First-principles data

Ca2PtSe [P4/mmm] | r2SCAN (remark: doubtful: two programs disagree under PBEsol) | ΔE_f: -1.5 eV per atom
trigonal PbCd2Se3 [P3m1] | r2SCAN | ΔE_f: -0.6 eV per atom
orthorhombic WTiMo2Te8 [Pmm2] | r2SCAN+rVV10 | ΔE_f: -0.3 eV per atom
half-Heusler NbIrSn | HSE06 | ΔE_f: -0.7 eV per atom
triclinic Cu2InAlSSe3 [P1] | HSE06 | ΔE_f: -0.7 eV per atom
orthorhombic Ga2Al3As3Sb2 [Imm2] | PET-MAD-S 1.6 (machine-learned potential) | ΔE_f: -0.4 eV per atom
post-perovskite magnesium metagermanate | r2SCAN+D3(BJ) | ΔE_f: -2.3 eV per atom; vs measured: MgGeO3 (phase not stated): formation enthalpy -1208.3 kJ/mol (298 K)
triclinic NiSe6I2 [P-1] | MS1 (remark: doubtful: it includes the strain energy of another functional's geometry) | ΔE_f: -0.1 eV per atom